First-principles data

At the PBEsol (partly with r2SCAN force constants) + T-matrix and Boltzmann transport level, Mo on C's site in C in Fd-3m (neutral, 2 unpaired electrons) (remark: the same calculation in r2SCAN missed its lab check; leaves out scattering by the defect's spin or reorientation; from a small supercell, whose images affect the defect strongly) shows a lattice heat conductivity for 1 × 10¹⁷ defects per cubic centimetre at room temperature of 2290 W/mK, a lattice thermal conductivity at room temperature for a defect concentration of 1 × 10¹⁸ cm⁻³ of 2130 W/mK, a lattice thermal conductivity κl (300 K, 1e19 defects/cm³) of 1440 W/mK and a κL at room temperature with 1 × 10²⁰ defects/cm³ of 466 W/mK.